First-principles data

[HISS] monoclinic HfO₂, rhodium atom occupying a hafnium lattice site, net spin 1 μB at charge 0 and 0 μB at charge -1 (remark: such values missed their lab check): relaxation energy in charge state 0, from the equilibrium geometry of charge state -1 = 0.86 eV, Huang-Rhys parameter for charge state 0, from the relaxed geometry of charge state -1 = 15, effective vibrational quantum ħΩ at charge 0 along the generalized coordinate Q between charge states 0 and -1 = 49 meV, relaxation energy in charge state -1, from the equilibrium geometry of charge state 0 = 0.89 eV, Huang-Rhys parameter for charge state -1, from the relaxed geometry of charge state 0 = 16, effective vibrational quantum ħΩ at charge -1 along the generalized coordinate Q between charge states 0 and -1 = 50 meV